Computed values

With r²SCAN, we obtain for Mg17Ba2 [R-3m] a net magnetization of 0.00 μB/atom.
Calculations on Pb3Sb2Te6 [C2/m] with r2SCAN+rVV10 yield a net magnetization of 0.00 μB/atom.
With r²SCAN, we obtain for ZnYPS [P3m1] a net magnetization of 0.00 μB/atom.
With r²SCAN, we obtain for AuPd3SrK [R3m] a net magnetization of 0.00 μB/atom.
With r²SCAN, we obtain for Al3ZnPd4 [Im-3m] a net magnetization of 0.00 μB/atom.
Calculations on CaPtGe [Pnma] with r²SCAN yield a net magnetization of 0.00 μB/atom.
Calculations on SrGa2SiS6 [P1] with r2SCAN+rVV10 yield a net magnetization of 0.00 μB/atom.
With r²SCAN, we obtain for ZrMgGe [Pnma] a net magnetization of 0.00 μB/atom.
With r2SCAN+rVV10, we obtain for β-Cu2BaS2 a net magnetization of 0.00 μB/atom.
With r²SCAN, we obtain for CaPo6Te2 [P4/nmm] a net magnetization of 0.00 μB/atom.
Calculations on AuK3C14 [P2] with GGA-PBEsol yield a net magnetization of 0.00 μB/atom.
With r²SCAN, we obtain for AlGaTeO6 [P312] a net magnetization of 0.00 μB/atom.
Calculations on NaHSe [Pmc21] with r²SCAN yield a net magnetization of 0.00 μB/atom.
With HSE, we obtain for InPO4 [I41/amd] a net magnetization of 0.00 μB/atom.
Calculations on GaNaSe2 [I4/mcm] with HSE06+D3 yield a net magnetization of 0.00 μB/atom.
With r2SCAN+rVV10, we obtain for Sn2NaRbF6 [R-3] a net magnetization of 0.00 μB/atom.